Simulation summary

compound & space group & case & theory & theoretical lowest direct bandgap [eV] \\
\hline
GaYN$_2$ & #115 & under biaxial strain of -1% in the (001) plane & PBE0@PBE & 3.689 \\